Calculated properties

With DFT-HSE06, we obtain for a Cu dopant on a Hf site in monoclinic hafnium oxide (No. 14) (remark: less sure for a partly filled d or f shell; a charge may not be stable; the carriers may be the host's own; the host's gap may be too narrow; this method missed its lab check) a charge-state transition level (3+/2+) referenced to the VBM of 0.44 eV and a charge-state transition level (3+/2+) under the CBM of 5.25 eV.